Simulation summary

compound & method & shortest interatomic distance to Hf at the top of the lowest hopping barrier [angstrom] & height above the topmost atom of the clean surface at the saddle point of the lowest-barrier hop [angstrom] & magnitude of the adatom's Hirshfeld magnetic moment (spin only) at the easiest hop's transition state [μ_B] \\
\hline
Zn monomer on Hf(0001) & GGA-PBEsol & 2.71 & 2.09 & 0.00 \\